DFT (r2SCAN) gives Na2SnTeO6 in P-31c a magnetic moment of 0.00 Bohr magnetons per atom.
DFT (PBE) gives Cs3AuSn4 in Pmmn a magnetic moment of 0.00 Bohr magnetons per atom.
r²SCAN+rVV10 predicts that Rb2TeSe4 in Cmcm has a magnetic moment of 0.00 Bohr magnetons per atom.
DFT (r2SCAN) gives LuAuBe in P6_3/mmc a magnetic moment of 0.00 Bohr magnetons per atom.
DFT (r2SCAN) predicts that RbLuSn in P4/nmm has a magnetic moment of 0.00 Bohr magnetons per atom.
r²SCAN+rVV10 gives TlAgSe in P4/nmm a magnetic moment of 0.00 Bohr magnetons per atom.
r²SCAN+U predicts that Sr2CrO4Cl in Pbcm (remark: the magnetic order is undecided) has a magnetic moment of 0.12 Bohr magnetons per atom.
DFT (r2SCAN) gives TaSiB in Cmcm a magnetic moment of 0.00 Bohr magnetons per atom.
DFT (r2SCAN) gives Eu2Pd2Cd in Immm a magnetic moment of 2.89 Bohr magnetons per atom.
r²SCAN+rVV10 predicts that CuBeS2 in P3m1 has a magnetic moment of 0.00 Bohr magnetons per atom.
DFT (PBE) gives VCo3B2 in P6/mmm a magnetic moment of 0.00 Bohr magnetons per atom.
DFT (r2SCAN) predicts that Pb2BrClF2 in P4mm has a magnetic moment of 0.00 Bohr magnetons per atom.
r²SCAN+U gives AlVMo2O6 in R32 a magnetic moment of 0.00 Bohr magnetons per atom.
DFT (r2SCAN) gives MgPtSi in P2_1/c a magnetic moment of 0.00 Bohr magnetons per atom.
DFT (r2SCAN) gives FeSiO3 perovskite a magnetic moment of 0.00 Bohr magnetons per atom.
DFT (r2SCAN) gives Cs3Fe4S6 in P-1 a magnetic moment of 0.00 Bohr magnetons per atom.
optB86b-vdW predicts that SnBrCl in P63mc has a magnetic moment of 0.00 Bohr magnetons per atom.
DFT (r2SCAN) gives Ba2SrGa2Al2 in Immm a magnetic moment of 0.00 Bohr magnetons per atom.
r²SCAN+D4 gives Cd(OH)F·H2O in Cm a magnetic moment of 0.00 Bohr magnetons per atom.
r²SCAN+U gives CsCoO2 in I4_1/amd a magnetic moment of 0.00 Bohr magnetons per atom.
r²SCAN+rVV10 gives Ti2Cl in R-3m (remark: the magnetic order is undecided) a magnetic moment of 0.08 Bohr magnetons per atom.
DFT (r2SCAN) gives Na2YSbS4 in P2/m a magnetic moment of 0.00 Bohr magnetons per atom.
DFT (r2SCAN) gives TaIrBe in P-62m a magnetic moment of 0.00 Bohr magnetons per atom.
DFT (r2SCAN) gives Ba2Mn3CoAs4 in P42/mcm a magnetic moment of 0.00 Bohr magnetons per atom.
DFT (r2SCAN) gives CuZnMnO4 in Imma a magnetic moment of 0.29 Bohr magnetons per atom.
DFT (PBE) gives Sn2OF5 in C2/m a magnetic moment of 0.00 Bohr magnetons per atom.
hybrid DFT (HSE06) gives CoCrO(AsO4) in C2/c a magnetic moment of 0.00 Bohr magnetons per atom.
DFT (r2SCAN) predicts that La5Ge3P in P6_3/mcm has a magnetic moment of 0.00 Bohr magnetons per atom.
r²SCAN+rVV10 predicts that Ag2SnTe2 in P-3m1 has a magnetic moment of 0.00 Bohr magnetons per atom.
DFT (r2SCAN) predicts that ScMgAg in P4/nmm has a magnetic moment of 0.31 Bohr magnetons per atom.
DFT (PBE) gives Ba2Pt3O8 in R-3m a magnetic moment of 0.00 Bohr magnetons per atom.
r²SCAN+U gives Fe3O(TeO3)3Cl in P2_1/c a magnetic moment of 0.00 Bohr magnetons per atom.